Simulation summary

Compound	Space group	System	Theory	Maximum local spin moment [μ_B]
Cu1 Ga1 O2	Cmmm	initial space group Cmmm, variant 1	r²SCAN+D3(BJ)	0.071